DFT results

protolytic elimination of HCl from MoH(O)$_{2}$Cl + H$_{2}$ to form MoH$_{2}$(O)$_{2}$ in the gas phase by collision-limit rate theory on ωB97M-V//ωB97X-D3(BJ) (remark: this method missed its lab check on rates; no saddle was found, and the real rate may be far lower) => log10 of an upper bound on the reaction probability per collision (100 °C, high-pressure limit) -18.4, log10 of an upper bound on the reaction probability per collision (200 °C, high-pressure limit) -14.5, log10 of an upper bound on the reaction probability per collision (300 °C, high-pressure limit) -12.0, log10 of an upper bound on the reaction probability per collision (400 °C, high-pressure limit) -10.2
gas-phase formation of Hf(C$_{2}$H$_{5}$)$_{2}$F$_{2}$ and Zn(C$_{2}$H$_{5}$)F from Hf(C$_{2}$H$_{5}$)F$_{3}$ and Zn(C$_{2}$H$_{5}$)$_{2}$ via ligand exchange by collision-limit rate theory on ωB97M-V//ωB97X-D3(BJ) (remark: not checked against measurements; no saddle was found, and the real rate may be far lower) => log10 of an upper bound on the reaction probability per collision (100 °C, high-pressure limit) -15.7, log10 of an upper bound on the reaction probability per collision (200 °C, high-pressure limit) -12.4, log10 of an upper bound on the reaction probability per collision (300 °C, high-pressure limit) -10.3, log10 of an upper bound on the reaction probability per collision (400 °C, high-pressure limit) -8.7
gas-phase formation of Rh(CH$_{3}$)(CO)$_{2}$ and Ga(CH$_{2}$CHCH$_{2}$)(CH$_{3}$)$_{2}$ from Rh(CH$_{2}$CHCH$_{2}$)(CO)$_{2}$ and Ga(CH$_{3}$)$_{3}$ via ligand exchange by collision-limit rate theory on ωB97M-V//ωB97X-D3(BJ) (remark: not checked against measurements; no saddle was found, and the real rate may be far lower) => log10 of an upper bound on the reaction probability per collision (100 °C, high-pressure limit) -20.6, log10 of an upper bound on the reaction probability per collision (200 °C, high-pressure limit) -15.9, log10 of an upper bound on the reaction probability per collision (300 °C, high-pressure limit) -12.8, log10 of an upper bound on the reaction probability per collision (400 °C, high-pressure limit) -10.7